LAK on r²SCAN geometries run on a-GaZnO (Ga:Zn = 2:1), O atom (bonded to 2 Ga and 1 Zn; 3.08 Å from the defect) at interstitial H (charge -1; as a hydroxyl; nearest metals Ga at 2.4 Å, Zn at 2.7 Å, Ga at 2.7 Å, Ga at 3.0 Å and Zn at 3.1 Å) (remark: such values missed their lab check; a learned potential made the glass; metals trap two of the electrons) finished: ¹⁷O C_Q = 4.53 MHz
rev-vdW-DF2 run on SiH3CH3* on Si-terminated C54-TiSi2(111) precovered by Cl* at 10.3 nm⁻², 1.36 nm² cell (remark: the surface itself rearranges; the layer rearranges into a lower form than its reference; may include a further rebuilding of the surface) finished: Bader charge on the adsorbate (net) = 0.00 e, change in surface work function after adsorption = 0.05 eV, highest unscaled harmonic adsorbate frequency ω_max = 3029 cm⁻¹
DD-PBE0 on HSE06 geometries run on HfO4Zr in Pc, #7, Au atom occupying a Hf lattice site, polar orthorhombic phase, Hf and Zr in alternate (001) planes, charge 0, spin 1/2, about C1 symmetry, nucleus: O with 2 Zr at 2.06 to 2.13 Å and 1 Au at 2.20 Å, with the most spin finished: isotropic ¹⁷O hyperfine constant A_iso = -65.3 MHz, uniaxial hyperfine constant b of the oxygen-17 nucleus (A∥ = a + 2b) = -71.5 MHz, electric quadrupole interaction constant eQV_zz/h of O-17 = -9.02 MHz, Voronoi atomic spin population ρ = 0.434 electrons
r²SCAN ΔSCF on r²SCAN+rVV10 geometries run on bare Mo(110) slab, C atom (bonded to H and 2 C, and to 3 Mo of the surface; one of 2 alike) of intact adsorbed NiCp2, coverage 0.89 per nm² (remark: not checked against measurements; partly dissociated, with a bond stretched by over 18%; at best metastable, as a reacted form is lower) finished: XPS chemical shift of C 1s vs. C bonded to 4 H in CH4(g) (adsorbate-free surface work function added) = -1.76 eV, C 1s binding-energy shift excluding final-state relaxation, with the pre-adsorption surface work function added (reference: C bonded to 4 H in gas-phase CH4) = 2.60 eV, final-state (FS) term of the C 1s CLS (ref. C bound to 4 H in CH4 gas, adsorbate-free surface WF added) = -4.36 eV
DD-r²SCAN run on zincblende InP, Ga atom occupying a P lattice site, in its lowest form at each charge (remark: the spin is unsure) finished: P_min (q = 0), lowest principal value of the elastic dipole tensor Pij (P > 0 for expansion) = 2.1 eV, middle principal value of the elastic dipole tensor Pij at q = 0 (positive = expands the crystal) = 3.1 eV, largest principal value of the elastic dipole tensor in charge state 0 (positive for lattice expansion) = 7.7 eV
HSE06 hybrid DFT run on alpha-Al2O3, Ir atom occupying an Al lattice site, charge -3, spin 1/2, about C1 symmetry, nucleus: Al with 6 O at 1.84 to 1.97 Å, 4.44 Å from the atom with the most spin (remark: this charge is never the stable one) finished: ²⁷Al nuclear quadrupole coupling constant (NQCC) = -2.21 MHz, η = 0.89, Voronoi atomic spin population ρ = 0.007 electrons, s-projected spin magnetization within the atom's PAW sphere = 0.002 electrons, l = 1 component of the spin population in the atom's PAW sphere = 0.003 electrons, d contribution to the site's PAW-sphere spin magnetisation = 0.001 electrons
r²SCAN-D4//ωB97X-D3(BJ) run on VOCl3 + SiH(CH3)3 → VH(O)Cl2 + SiCl(CH3)3 (gas-phase ligand exchange) (remark: not checked against measurements) finished: activation enthalpy ΔH‡ at 298 K for the singlet pathway from isolated reactants = 71.1 kJ mol⁻¹
ωB97M-V/SMD//B3LYP-D4 run on first intermediate in the aqueous cleavage of the Si-H bond of SiH2(NH2)-H (a cluster model of hydrogen-rich nitride or polysilazane) by F⁻, 3 further explicit waters, etchant at 1 mol/L, associative path; at this point: adduct finished: Wiberg bond index of the Si–H bond to the leaving group = 0.88, IAO-derived charge of the silicon center = 0.98 e, IAO atomic charge on the departing H atom = -0.22 e, Wiberg bond index of the newly formed Si–F bond = 0.26